Simulation summary

Q: What does PBEsol give for the band of the antisymmetric C-H stretch of CH3 bonded to N (mixed with the symmetric C-H stretch of CH3 bonded to C; the lower in wavenumber of 2 such; one mode per cell) at the reacting site after the step O-H* + (O)2Hf(NEtMe)2* → (O)3Hf(NEtMe)* + HNEtMe (earlier: Hf(NEtMe)4 binds at O-H and loses NEtMe as HNEtMe, then the grafted group loses NEtMe as HNEtMe to another O-H) on amorphous SiO2 surface with 4.1 OH groups per nm² (1.5 nm² surface cell) (remark: one small patch, and a learned potential made the glass; the product may have lower forms)?
A: The avg. bond length (stretching bonds) is 1.108 Å.